Simulation summary

compound, symmetry, theory, result
C9H10HoNO9, "P-1, No. 2", r²SCAN+rVV10, effective electron mass at 12° to the c direction 10 mₑ; effective mass of electrons (14° from the normal to the a–c plane) 28 mₑ; electron effective mass at 14° from the a axis 33 mₑ
RhCo4Fe3, "P4/mmm, No. 123", r2SCAN, (ρλ)_max (worst transport axis) 9.30 ×10⁻¹⁶ Ω m²; transport spin polarization Pt 60 %